Ti2SiC (space group P4/mmm), -1% uniaxial strain along [100] | DFT (r2SCAN) | atomic volume: 13.2 A^3/atom
CdSnSeTe (space group R3m) | PET-OMAD-S (machine-learned potential) | atomic volume: 34.6 A^3/atom
GaScIn2N4 (space group Cm) | DFT (r2SCAN) | atomic volume: 11.5 A^3/atom
LaPtCu4 (space group P-6m2) | PET-OMAD-S (machine-learned potential) | atomic volume: 15.9 A^3/atom